{"compound": "wurtzite AlN with Mg on 25% of the cation sites and Zr on 25% of the cation sites, with the dopants confined to every second basal plane", "system": "stress-free, Al24Mg12Zr12N48 cell", "method": "LDA", "open-circuit LA velocity along c, v_L^D [km/s]": 7.59}
{"compound": "Ca-substituted wurtzite ZnS (25% cation-site substitution)", "system": "zero pressure, one Zn36Ca12S48 SQS", "method": "LDA", "remark": "not checked against measurements", "open-circuit LA velocity along c, v_L^D [km/s]": 4.90}